Calculated properties

Calculations on HfVGe [No. 129] with r²SCAN yield a germanium 4p occupation number per atom of 3.2 and an occupied Ge 4p band center relative to the Fermi level of -3.32 eV.

Calculations on YbBiO$_4$ [No. 13] with r²SCAN yield a bismuth 6p occupation number per atom of 1.1, an occupied Bi 6p band center relative to the valence band maximum of -4.22 eV, an oxygen 2p occupation number per atom of 4.9 and an occupied O 2p band center relative to the valence band maximum of -2.35 eV.

Calculations on Sc$_4$MgZn [No. 123] with r²SCAN yield a scandium 3d occupation number per atom of 2.0, an occupied Sc 3d band center relative to the Fermi level of -0.99 eV, a zinc 3d occupation number per atom of 9.9 and an occupied Zn 3d band center relative to the Fermi level of -7.20 eV.

With r²SCAN, we obtain for Y$_5$Co$_5$Ga [No. 63] an yttrium 4d occupation number per atom of 2.1, an occupied Y 4d band center relative to the Fermi level of -1.95 eV, a cobalt 3d occupation number per atom of 7.8, an occupied Co 3d band center relative to the Fermi level of -2.17 eV, a gallium 4s occupation number per atom of 1.2 and an occupied Ga 4s band center relative to the Fermi level of -6.98 eV.